DFT results

With RPBE//r2SCAN+rVV10, we obtain for the reaction O-H* + CoCp(CO)2 → O-Co(CO)2* + CpH (CoCp(CO)2 = dicarbonyl(cyclopentadienyl)cobalt) on O-terminated TiN(111) with 1 ML O on the sites of the next N layer and H on 1/3 of the O atoms (0.93 nm² periodic slab model) (remark: not checked against measurements; a structure isn't fully relaxed) a ΔE, separated reactants → adsorbed products of 1.29 eV and an energy cost of desorbing the volatile by-product of -0.08 eV.
Calculations on the reaction [C2H6N]* + MoO2Cl2 → Cl* + [C2H6N]MoO2Cl at a full inhibitor layer of (dimethylamino)trimethylsilane (bound by SiMe3(NMe2) + F* → C2H6N* + SiC3H9F; 2.5 per nm²), less one molecule per cell, on a-HfO2 with 6.7 F/nm² (1.19 nm² periodic slab model) with HSE06-D3(BJ)//r2SCAN+rVV10 (remark: not checked against measurements; one patch of a glass that a learned potential made; other bonds change too; the slab has a lower form) yield a ΔE, separated reactants → adsorbed products of -2.51 eV and a reaction energy from the separated reactants to the separated products of -0.86 eV.
With r2SCAN+rVV10, we obtain for the reaction [C2H3O2]* + CoCp(CO)2 → [C2H3O2]Co(C5H5)(CO)* + CO (CoCp(CO)2 = dicarbonyl(cyclopentadienyl)cobalt) at a full inhibitor layer of acetic acid (bound by AcOH + OH* → C2H3O2* + H2O; 3.4 per nm²), less one molecule per cell, on a-SiO2 with a surface OH coverage of 4.1 per nm² (1.45 nm² periodic slab model) (remark: not checked against measurements; one patch of a glass that a learned potential made; the slab has a lower form) a ΔE, separated reactants → adsorbed products of 0.98 eV.
Calculations on the reaction Ta(NMe2)5 → Ta(NMe2)4* + NMe2* (Ta(NMe2)5 = pentakis(dimethylamido)tantalum) at a full inhibitor layer of aniline (bound by aniline → C6H6N* + ½ H2; 2.7 per nm²), less one molecule per cell, on bare (110) face of tungsten (1.48 nm² periodic slab model) with rev-vdW-DF2//r2SCAN+rVV10 (remark: not checked against measurements; a product has no bond to the surface, and might desorb) yield a ΔE, separated reactants → adsorbed products of -0.13 eV.
With r2SCAN+rVV10, we obtain for the reaction Hf(NMe2)4 → Hf(NMe2)3* + NMe2* (Hf(NMe2)4 = tetrakis(dimethylamido)hafnium) at a full inhibitor layer of 1,3-diisopropylimidazol-2-ylidene (bound by IiPr → IiPr*; 1.3 per nm²) on bare (111) face of copper (1.48 nm² periodic slab model) (remark: not checked against measurements; the inhibitors move aside, over an unknown barrier) a ΔE, separated reactants → adsorbed products of 0.62 eV.